At the revPBE+D3(BJ) level, monoclinic BiSbTe3 (#10) (remark: doubtful: it includes the strain energy of another functional's geometry) shows an E_mix (ref. Bi2Te3 and Sb2Te3, both R-3m) of 2.553 meV/atom.

At the LDA level, rhombohedral BiSb7Te12 (#160) shows an E_mix (ref. Bi2Te3 and Sb2Te3, both R-3m) of 0.974 meV/atom.

According to HSE06, rhombohedral Bi7SbTe12 (#160) (remark: doubtful: it includes the strain energy of another functional's geometry) has an E_mix (ref. Bi2Te3 and Sb2Te3, both R-3m) of 0.001 meV/atom.